| Compound | System | Method | Remark | Result |
|---|---|---|---|---|
| an isolated pair of neutral C and Sb atoms | lowest electronic state found, the interaction energy over the bare nuclei's repulsion | scalar-relativistic r2SCAN | not checked against measurements; the basis may hold a barely bound electron too tightly | screening function at an interatomic distance of 0.15 Å 0.342 |
| isolated system of one neutral iron atom and one neutral mercury atom | state: lowest found, ratio: interaction energy / unscreened nuclear repulsion energy | scalar-relativistic r2SCAN | not checked against measurements | screening function at an interatomic distance of 0.8 Å 0.0119; screening function at an interatomic distance of 0.9 Å 0.00818; screening function at an interatomic distance of 1 Å 0.00576; screening function at an interatomic distance of 1.1 Å 0.00409; screening function at an interatomic distance of 1.2 Å 0.00294; screening function at an interatomic distance of 1.3 Å 0.00212 |